DFT results

Ag₅PdAl₉ (R3) by PET-OMat-S (machine-learned potential) => average volume per atom 17.8 Å³ per atom
CsRbNaAs (P63mc) by DD-r²SCANH => theoretical minimum vertical band gap 1.129 eV
ZrTa₇C₄ (Pm) by HSE06 => enthalpy of formation -0.74 eV/atom
LiZrCoSi (F4̄3m) by r²SCAN => electron band mass 1.86 m_0
CuCoVO4 (Cmcm) by PBE+U => enthalpy of formation -1.68 eV/atom
Cd₂ZnSSe₂ (Cmc2₁), [100] axis strained uniaxially by +1.2% by HSE06 => theoretical minimum vertical band gap 2.007 eV, E_strain 0.569 meV per atom, longitudinal stress in uniaxial tension (+) or compression (−) 0.674 GPa
beta′-MoO₃ (P2₁/c) by r²SCAN => theoretical band gap 1.60 eV [lab value: MoO3 (Pnma): band gap = 2.9 eV]
BSiSbN₄ (R3) by HSE06 => theoretical band gap 4.03 eV
CoTiVO₄ (Cm) by r²SCAN => electronic density of states near the Fermi level (within about 0.2 eV) 0.279 states/eV per atom, maximum local spin moment 2.487 μ_B
MgCdZn₂S₄ (I4̄2m) by HSE06 => electron band mass 0.21 m_0
C10H12N2O4 (P-1) by TASK (remark: doubtful) => electron band mass 3.42 m_0
Be₂HgZn₂Se₅ (R3m), [112̄0] axis strained uniaxially by +1.5% by EV93 => theoretical band gap 1.15 eV
C₆H₄ClP₃ (P1̄) by rVV10 => enthalpy of formation 0.15 eV/atom
HfAuB4 (P6/mmm) by RPA@r²SCAN => enthalpy of formation -0.06 eV/atom
Bi₃SbSeTe₅ (Pm), (001) biaxial strain, ε = -0.5% by r²SCAN+D3(BJ) => average volume per atom 33.3 Å³ per atom
cubic K₂IrBr₆ by GGA-PBEsol => incompressibility 17 GPa